We ran r2SCAN+rVV10 on triclinic C<sub>15</sub>H<sub>11</sub>BrO<sub>3</sub>S (#2) and found that its formation energy from the elements is -0.12 eV atom⁻¹.

When monoclinic La(SeO<sub>3</sub>)F (#11) is calculated with r2SCAN (remark: elastically unstable), the elastic stiffness C46 is -6.6 GPa.

When trigonal Ca<sub>2</sub>RhC<sub>2</sub> (#164) is calculated with r2SCAN, the Rh 4d PDOS per atom integrated over occupied states is 8.6, the mean energy of the filled rhodium 4d states measured from the Fermi level is -2.91 eV, the C 2p PDOS per atom integrated over occupied states is 3.4 and the mean energy of the filled carbon 2p states measured from the Fermi level is -5.67 eV.

We ran r2SCAN+U on trigonal CdCo<sub>2</sub>F<sub>6</sub> (#162) and found that its effective mass of electrons is 0.50 m₀.